First-principles data

Q: What does HSE give for a substitutional H on an O site in amorphous indium zinc oxide (In/Zn = 2/1) (site neighbors: 3 × In and 1 × Zn, 5-site mean, Fermi level: CBM, references: ½O2, ½H2) (remark: a learned potential made the glass; not checked against measurements; some of its traps are shallow in r2SCAN, and may ionise in a larger cell)?
A: The E_f (q = -1) is 4.71 eV.

Q: What does ωB97M-V/SMD//B3LYP-D4 with no outer waters and a literature proton hydration energy give for the conversion of [MoO2F(OH)(H2O)2] to [MoO3F(H2O)]⁻ in water by H⁺ dissociation coupled with H2O elimination (remark: this method missed its lab check; the method's mean absolute error on like measurements is 4.1 log units)?
A: The −log Ka at 25 °C is 0.2 and the ΔrG⦵(25 °C) is 0.9 kJ/mol.

Q: What does HSE06 on r2SCAN+rVV10 geometries give for P21/c HfO2 with 3.12% of the cations replaced by Ba, charge-balanced by O vacancies at 1.56% site concentration (Hf31BaO63 SQS supercell, one configuration, matched to the polar phase's (001) plane at +1% biaxial strain, own lowest-energy orientation) (remark: not checked against measurements)?
A: The calculated band gap (counting any defect levels) is 5.7 eV.

Task: estimate the HSE result for substitutional defect B_S in an unsupported 2H-MoS2 sheet one monolayer thick (remark: such values missed their lab check).
Answer: (+1/0) donor level above the valence band -0.09 eV, (+1/0) donor level below the conduction band 2.31 eV, (+1/0) charge transition level relative to the vacuum level -6.47 eV, (0/−1) acceptor level above the valence band 0.87 eV, (0/−1) acceptor level below the conduction band 1.35 eV and (0/-1) charge transition level relative to the vacuum level -5.50 eV

Q: What does r2SCAN on r2SCAN+rVV10 geometries give for the reaction Si-C + H2O → Si-OH + H-C of one molecule with one Si-C bond in a-SiC:H (42 at.% H, Si40C44H60) (local environment of one typical 1.86 Å bond: 1 H and 3 C around the attacked Si, 4 Si around the leaving C, whose remaining bonds make 95°, 104° and 109° with that bond) (remark: barely checked against measurements; the glass is a bond-switching model; probably about 0.2 eV too low, to judge by coupled cluster on molecules)?
A: The saddle-point energy (isolated molecule + pristine glass taken as zero) is 2.57 eV and the activation energy relative to the molecule's lowest-energy state next to the bond is 2.64 eV.

Q: What does LAK with a full core hole on r2SCAN geometries give for an O atom (of a hydroxyl; neighbours Ga at 2.00 Å (which has 5 O), In at 2.28 Å (5 O); H at 0.982 Å; 0.98 Å from the defect) at interstitial H (charge +1; as a hydroxyl; nearest metals Ga at 2.4 Å, In at 2.6 Å, Ga at 2.8 Å, Ga at 2.9 Å and Zn at 3.0 Å) in InGaZnO4 in the amorphous phase (broadening of 1 eV, energy axis shifted so the ZnO peak matches experiment) (remark: such values missed their lab check; a learned potential made the glass; includes a lasting rearrangement of the glass)?
A: The E_onset (O K-edge, σ = 0.25 Mb) is 533.29 eV, the spectral centroid Ec of the oxygen K-edge absorption in the range 528 to 548 eV is 539.23 eV, the energy position of peak 1 of 2 in the O K-edge X-ray absorption near-edge structure is 535.3 eV and the hν at the 2nd of 2 O K-edge absorption maxima is 537.9 eV.

Task: estimate the RPBE//r2SCAN+rVV10 result for the reaction HBr(g) → HBr(surface, split or whole) on initially adsorbate-free monoclinic ZrO2(-111) after uptake of 10.5 HBr per nm² (periodic surface cell, 1.33 nm² in area) (remark: not checked against measurements; a rebuilt layer, which a real surface needn't reach).
Answer: average reaction energy from zero to this coverage -0.42 eV and ΔEr averaged over the coverage interval starting at 6.8 nm⁻² and ending at this coverage -0.21 eV

Task: estimate the transition-state theory on optB88-vdW//r2SCAN+rVV10 result for the reaction F* + MoCl5 → Cl* + MoFCl4 on amorphous Si3N4 with F and NH surface densities of 4.3 and 4.3 nm⁻², respectively (A = 1.16 nm², P = 10 Pa) (remark: r2SCAN+rVV10 missed its lab check on sticking probabilities; a lower path may exist; its edge-sharing tetrahedra may be unusually reactive; one patch of a glass that a learned potential made; the slab has a lower form; with estimated vibrations).
Answer: log10[k(250 °C)/s⁻¹] for the adsorbed precursor state reacting 0.7

Task: estimate the r²SCAN result for the C–Al complex (C_i–Al_Si) in 4H-silicon carbide [P63mc] (4H, q = +1, Cs symmetry).
Answer: d(C–C) at the defect 1.254 Å and total spin magnetic moment 0 μ_B

Q: What does DD-r2SCAN give for a Ta substitutional on Hf in ferroelectric orthorhombic hafnia (total spin moment of 1 μB in the -4 charge state and 0 μB in the -5 charge state) (remark: an unsure charge correction; such values missed their lab check)?
A: The Franck–Condon energy EFC in final charge state -4, from the ground-state geometry of initial charge state -5 is 0.79 eV, the Huang–Rhys factor for lattice relaxation after the charge-state change -5 → -4, evaluated in charge state -4 is 24, the effective harmonic phonon energy of the q = -4 potential energy curve in the -4/-5 configuration coordinate diagram is 24 meV, the Franck–Condon energy EFC in final charge state -5, from the ground-state geometry of initial charge state -4 is 0.76 eV, the Huang–Rhys factor for lattice relaxation after the charge-state change -4 → -5, evaluated in charge state -5 is 22 and the effective harmonic phonon energy of the q = -5 potential energy curve in the -4/-5 configuration coordinate diagram is 25 meV.

Task: estimate the HSE result for the H–B complex (H_i–B_Al) in aluminum nitride (AlN) (lowest-energy configuration for each charge state) (remark: not checked against measurements).
Answer: relaxation volume for q = +1, EF at the VBM -3.2 Å³, relaxation volume at charge +1, Fermi level at the bottom of the conduction band 3.8 Å³, biaxial strain coefficient of the formation energy ((001) plane, tensile strain positive) in charge state +1, Fermi energy at the valence-band maximum 121 meV/%, rate of change of the formation energy with uniaxial-stress tensile strain along [100], q = +1, Fermi energy at the valence band edge, lowest value over orientations 1 meV/% and strain coefficient of the formation energy (tension positive) for uniaxial loading along [100] with free lateral relaxation, most positive over orientations, charge +1, Fermi level at EV 126 meV/%

Q: What does RPBE + a wind-force scattering model give for the migration of a substitutional Si impurity atom into a neighboring V_Ru in ruthenium metal (Ru) [P63/mmc] (hop length 2.7 Å, hop vector (1, 1, 0) in units of the lattice vectors a, b, c) (remark: the same calculation in r2SCAN missed its lab check; its sign is often wrong in transition metals)?
A: The electron-wind coefficient K = Z*_wind ρ for current along the jump (negative for a push along the electron flow) is 99 μΩ·cm.